First-principles data

rhombohedral CsOsF6 in R-3
functional: HSE06
calculated minimum direct energy gap: 3.83 eV

rhombohedral NaBa3RhO6 in R-3c
functional: HSE06
calculated minimum direct energy gap: 1.34 eV

monoclinic Cu2HfS3 in P21/m
functional: HSE06
calculated minimum direct energy gap: 1.53 eV
calculated band gap with SOC: 1.49 eV
calculated lowest direct energy gap with spin–orbit effects: 1.53 eV

trigonal PbCeTeO6 in P-31c
functional: HSE06
calculated minimum direct energy gap: 2.83 eV
calculated band gap with SOC: 2.72 eV
calculated lowest direct energy gap with spin–orbit effects: 2.72 eV

monoclinic RbTlAgF3 in P21/m
functional: HSE06
calculated minimum direct energy gap: 3.02 eV
calculated band gap with SOC: 2.25 eV
calculated lowest direct energy gap with spin–orbit effects: 3.00 eV

rhombohedral RbMg2Zn2P3 in R-3m
functional: HSE06
calculated minimum direct energy gap: 0.91 eV
calculated band gap with SOC: 0.89 eV

Li6VCl8 Suzuki phase
functional: HSE06
calculated minimum direct energy gap: 4.53 eV

triclinic Ba2Ir7O18 in P-1
functional: HSE06
calculated minimum direct energy gap: 0.79 eV

trigonal NaCaUCl6 in P-31c
functional: r²SCAN+U
calculated minimum direct energy gap: 2.44 eV
calculated band gap with SOC: 2.19 eV

rhombohedral Ba2LaTaO6 in R-3
functional: HSE06
calculated minimum direct energy gap: 5.28 eV
calculated band gap with SOC: 5.13 eV
calculated lowest direct energy gap with spin–orbit effects: 5.27 eV

rhombohedral K5ClF4 in R-3m
functional: r²SCAN
calculated minimum direct energy gap: 5.22 eV

C10H4N2S6 in P-1
functional: HSE06
calculated minimum direct energy gap: 1.10 eV
calculated band gap with SOC: 1.10 eV

orthorhombic Hg2AsCl in Pmma
functional: HSE06
calculated minimum direct energy gap: 1.01 eV
calculated band gap with SOC: 1.09 eV
calculated lowest direct energy gap with spin–orbit effects: 1.09 eV

Na2PdF4 in P21/c
functional: HSE06
calculated minimum direct energy gap: 3.68 eV
calculated band gap with SOC: 3.61 eV

hexagonal Ce3CuGeS7 in P63
functional: r²SCAN
calculated minimum direct energy gap: 0.84 eV

C10H22I2N10NiS2 in P-1
functional: HSE06
calculated minimum direct energy gap: 4.96 eV
calculated band gap with SOC: 4.92 eV

rhombohedral Bi2MnSnO6 in R3
functional: HSE06
calculated minimum direct energy gap: 3.36 eV
calculated band gap with SOC: 2.92 eV

calcite-type NiCO3
functional: HSE06
calculated minimum direct energy gap: 5.41 eV

monoclinic C11H10CrO3 in P21/m
functional: HSE06
calculated minimum direct energy gap: 4.08 eV
calculated band gap with SOC: 4.08 eV

rhombohedral CsNpCl6 in R-3m
functional: HSE06
calculated minimum direct energy gap: 2.76 eV

triclinic C12H8Cl6O2 in P-1
functional: HSE06
calculated minimum direct energy gap: 4.47 eV
calculated band gap with SOC: 4.44 eV

orthorhombic RuOClF in Imm2
functional: r²SCAN+rVV10
calculated minimum direct energy gap: 0.88 eV

triclinic VOF2 in P1
functional: HSE06
calculated minimum direct energy gap: 2.99 eV

rhombohedral CsScS2 in R-3m
functional: HSE06
calculated minimum direct energy gap: 3.45 eV
calculated band gap with SOC: 2.55 eV

monoclinic SrAl2SiS6 in C2/c
functional: HSE06
calculated minimum direct energy gap: 3.95 eV
calculated band gap with SOC: 3.95 eV

monoclinic Na2NpTiS4 in P2/m
functional: HSE06
calculated minimum direct energy gap: 1.03 eV

Yb2CrH6 in Fm-3m
functional: HSE06
calculated minimum direct energy gap: 1.42 eV

Rb2Mn3Se4 in Ibam
functional: r²SCAN+rVV10
calculated minimum direct energy gap: 2.26 eV

orthorhombic CsCaInO3 in Cmcm
functional: HSE06
calculated minimum direct energy gap: 3.67 eV
calculated band gap with SOC: 3.62 eV

monoclinic Ca3P2 in C2/m
functional: HSE06
calculated minimum direct energy gap: 2.56 eV
calculated band gap with SOC: 2.42 eV

orthorhombic Cs2CoCrS4 in Fddd
functional: r²SCAN+rVV10
calculated minimum direct energy gap: 0.30 eV

BaSrZnS3 in Pnma
functional: HSE06
calculated minimum direct energy gap: 3.15 eV
calculated band gap with SOC: 3.13 eV